First-principles data

* NaLiBeGeSe4 (space group I-4), +0.5% uniaxial strain along [001]: r2SCAN meta-GGA theoretical minimum vertical band gap 2.741 eV
* lithium iridium sulfide LiIrS2 (space group P-3m1): evGW0@PBEsol theoretical minimum vertical band gap 2.034 eV
* C7H3ClN2O2 (space group P-1), +1.5% biaxial strain in the (001) plane: HSE06+D3 theoretical minimum vertical band gap 3.909 eV, hole effective mass (harmonic mean over directions) 3.299 m₀, strain energy 0.205 meV per atom, ⟨σ_∥⟩ (tension positive) 0.216 GPa
* ordered K0.5Na0.5SrCl3 (space group R3), -1.6% biaxial strain in the (10-10) plane: DFT-LDA theoretical minimum vertical band gap 5.100 eV
* potassium magnesium arsenide KMg4As3 (space group R-3m), on the lattice of KMg4Sb3: HSEsol theoretical minimum vertical band gap 0.813 eV
* ordered Sc0.75In0.125Ga0.125N (space group C2): DFT (PBEsol) theoretical minimum vertical band gap 0.878 eV
* C3H5N3O4 (space group Cc): DD-r2SCANH theoretical minimum vertical band gap 7.440 eV
* As2Se3 (space group P-3m1): r2SCAN0 theoretical minimum vertical band gap 1.634 eV; vs experiment: As2Se3 (phase not stated): smallest direct gap = 2.2 eV (single crystal, optical absorption and photoconduction)
* beryllium cadmium mercury sulfide Be3CdHg3S7 (space group R3m), +1% uniaxial strain along [0001]: TPSS theoretical minimum vertical band gap 0.325 eV
* Pb2ZnS2Se (space group Cmc2_1), -0.5% biaxial strain in the (001) plane: HSE06 hybrid DFT theoretical minimum vertical band gap 2.222 eV
* beryllium lead nitride BePbN2 (space group I-42d), on the lattice of BeGeN2: MS0 theoretical minimum vertical band gap 0.924 eV
* C25H20BrNO3 (space group P1), at 1.5 GPa: HISS+SOC theoretical minimum vertical band gap 4.531 eV
* Mg2LuTaO6 (space group R3): HSEsol theoretical minimum vertical band gap 6.079 eV
* TaNO2F6 (space group C2/m), at 1 GPa: DD-PBE0 theoretical minimum vertical band gap 9.403 eV
* LaAg2SbO2Se2 (space group P4mm): PBE0 theoretical minimum vertical band gap 1.632 eV
* magnesium niobium oxide MgNb2O5 (space group Cmcm): HSE06 hybrid DFT theoretical minimum vertical band gap 1.245 eV